Formula, System, Theory, Remark, Minimum Cu–Cu bond length [Å], max. Cu-Cu bond distance [Å], Length of the Cu-Cl bond to the adsorbed species [Å]
clean Cu(111) surface, "surface Cu atom (bonded to 9 Cu, and to Cl of the adsorbate; level with the adsorbate-free surface's top heavy atom; one of 3 alike) beside reacted SiCl2 (split into ClSi (on Cu) and Cl (on Cu)), at a coverage of 1.14/nm²", r²SCAN+rVV10, other products may be lower, 2.48, 2.62, 2.35